SCAN predicts that PbSnSeTe [P3m1] (remark: doubtful: it includes the strain energy of another functional's geometry) has a heat of formation of -0.24 eV per atom. HSE06 hybrid DFT gives lanthanum gallium selenide (LaGaSe2) [Cm] a theoretical band gap of 0.82 eV. r2SCAN meta-GGA gives MgCdSeTe [R3m] (+2% biaxial strain in the (10-10) plane) an E_strain of 4.783 meV atom⁻¹ and a half-trace of the in-plane stress tensor (compression negative) of 1.304 GPa. DFT (PBEsol) predicts that Ni2Au3CuSn6 [P-31m] (+1% biaxial strain in the (0001) plane) (remark: doubtful: the average over energy may be far from the value at the Fermi level itself, and can even change the other way) has a DOS within ~0.4 eV of EF of 0.417 states/eV per atom.